Computed values

PtSe2, two-dimensional (2D) nanosheet by HSE03 => calculated band-gap energy 1.83 eV
tetragonal Pb8LaCa3 in P-4m2 by PET-OMat-S (machine-learned potential) (remark: without LO-TO splitting) => highest optical phonon frequency at Γ 125 cm-1